A surface Zr atom (bonded to 6 O; 1.4 Å below the adsorbate-free surface's top heavy atom) beside intact adsorbed EtCOOH on hydroxylated monoclinic ZrO₂(1̄11) surface (4.5 bridging OH/nm²) (coverage 0.75 per nm²) was studied in r²SCAN ΔSCF on r²SCAN+rVV10 geometries (remark: its lab check passed, but had no case like this; its calibration, in a metal, may not carry over; at best metastable, as a reacted form is lower; a bond of the surface opens; less sure for a transition metal in a compound), where its Zr 3d5/2 core ionization energy (relative to the vacuum level of the surface with no adsorbate, calibrated using one experimental peak) equals 186.40 eV.
An In atom (neighbours O at 2.03, 2.06 and 2.10 Å; nearest metal Zn at 2.70 Å; 3.54 Å from the defect) with the most spin in its sphere at an O vacancy holding one H (charge 0; as H on metal; the missing O was bonded to 2 In and 1 Zn; nearest metals Zn at 1.8 Å, In at 1.8 Å, In at 3.3 Å, Ga at 3.5 Å and In at 3.5 Å) in a-In–Ga–Zn–O with cation ratio In:Ga:Zn = 4:2:3 was studied in DFT (r2SCAN) (remark: not checked against measurements; a learned potential made the glass; it may ionize in a larger cell; this method's Ga and In couplings were 30 to 70% too small in two measured radicals; the isotropic part lacks core polarization; this form is never the stable one in HSE06), where its ¹¹⁵In isotropic hyperfine coupling constant equals 4496 MHz, its smallest-magnitude principal value of the ¹¹⁵In hyperfine tensor equals 4411 MHz, its intermediate-magnitude principal value of the ¹¹⁵In hyperfine tensor equals 4414 MHz and its principal hyperfine parameter Aii of ¹¹⁵In (largest in magnitude) equals 4664 MHz.
Within RPBE//rev-vdW-DF2, the reaction MoF6* + SiH3* → MoF5* + SiH3F* on Mo/Si-terminated tetragonal MoSi2(110) (remark: only an estimate, as no saddle converged) is found to have an activation barrier from reactants adsorbed at infinite separation of 0.63 eV.
A Ga atom (bonded to 5 O at 1.85 to 2.10 Å) in a-In–Ga–Zn–O with cation ratio In:Ga:Zn = 1:2:1 (defect-free, quenched sample 7) was studied in HSE06 on r²SCAN geometries (remark: such values missed their lab check; a learned potential made the glass), where its ⁷¹Ga quadrupole coupling constant (C_Q) equals -11.6 MHz.
An In atom (with a share of the trapped electrons; neighbours O at 2.09, 2.10, 2.21 and 2.29 Å; nearest metal In at 2.97 Å; 1.62 Å from the defect) at an O vacancy (charge 0; the missing O was bonded to 4 In; nearest metals In at 1.6 Å, In at 1.9 Å, In at 2.0 Å, In at 2.7 Å and In at 3.6 Å) in a-In–Ga–Zn–O with cation ratio In:Ga:Zn = 4:1:1 was studied in LAK ΔSCF on r²SCAN geometries (remark: not checked against measurements; a learned potential made the glass), where its core-electron binding energy shift ΔCEBE of In 3d from the In mean in the defect-free film equals -0.24 eV.
The etch step (*O)2SiF2 + F(g) → (*O)SiF3 + *O• (F• breaking the Si-O back bond, from the Si side; once the site has reacted with 1 HF) on (101) surface of α-cristobalite SiO₂ with 4.9 F/nm² (1.63 nm² cell) was studied in RPBE//r²SCAN+rVV10 (remark: not checked against measurements; a structure isn't fully relaxed), where its reactant adsorption energy before reaction (negative means binding) equals -0.21 eV.
the first TS in the Si-O bond-breaking reaction of HF₂⁻(aq) with the SiO₂ model cluster Si(OSiH₃)F₂-OSiH₃ (no further explicit waters, etchant at 1 mol/L, associative path; at this point: Si-F forms) was studied in B3LYP-D4/C-PCM, where its d(Si–O) for the bond to the leaving group equals 1.608 Å, its imaginary frequency magnitude equals 95 cm-1, its forming Si–F bond distance equals 2.418 Å and its angle between the incoming and leaving groups at the reaction center equals 79 deg.
Within optB88-vdW//rev-vdW-DF2, CH₄ adsorbed on Al/Cu-terminated η2-CuAl (001) (b < c < a axis convention) (remark: the same calculation in rev-vdW-DF2 missed its lab check on binding energies) is found to have a harmonic free energy of adsorption at 10 Pa and 200 °C of 0.61 eV, a harmonic free energy of adsorption at 10 Pa and 300 °C of 0.75 eV and a harmonic free energy of adsorption at 10 Pa and 400 °C of 0.89 eV.